Simulation summary

Crystal, Space group, Functional, r2SCAN superconducting critical temperature from the anisotropic Eliashberg equations [K], experiment
Nb4CuSi, P4/mcc, anisotropic Eliashberg theory in r²SCAN, 4.2, -
tetragonal Tc2ZnSi2, No. 139, anisotropic Eliashberg theory in r²SCAN, 1.4, -
HfRhGe, P-62m, anisotropic Eliashberg theory in r²SCAN, 3.8, -
monoclinic TiNb2, No. 12, anisotropic Eliashberg theory in r²SCAN, 13.5, TiNb2 (Im-3m): superconducting temperature 9.3 K
rhombohedral ordered LuSe0.75S0.25, No. 166, anisotropic Eliashberg theory in r²SCAN, 2.1, -
CaCuH3, Pm-3m, anisotropic Eliashberg theory in r²SCAN, 0.0, -
LaAg2Si2, I4/mmm, anisotropic Eliashberg theory in r²SCAN, 0.0, -
tetragonal BaAu2Si2, No. 139, anisotropic Eliashberg theory in r²SCAN, 2.0, -
orthorhombic niobium monohydride, No. 67, anisotropic Eliashberg theory in r²SCAN, 0.3, -
Li2PdAs2, I41/amd, anisotropic Eliashberg theory in r²SCAN, 2.4, -
hexagonal Tc2BH, No. 194, anisotropic Eliashberg theory in r²SCAN, 0.0, -
hexagonal CaHfPt2As2, No. 194, anisotropic Eliashberg theory in r²SCAN, 0.7, -